Within r2SCAN, the (01-12) surface of RhAuS2 (R-3m) (top layer S, then AuRh) is found to have a specific surface energy of 0.64 J/m².

The (100) surface of CoBa2O4 (Pnma) (top layer O (out of BaO), then Ba (out of BaO) and Ba) was studied in r2SCAN+U, where its specific surface energy equals 0.81 J/m².

The (10-10) surface of ReBaH9 (P63/mmc) (top layer H, then 4 H, Re and 2 H) was studied in r2SCAN, where its specific surface energy equals 0.34 J/m².

The (001) surface of Al3AgAs2Se2 (P-4m2) (top layer a half layer of Ag, then Se) was studied in r2SCAN, where its specific surface energy equals 0.34 J/m².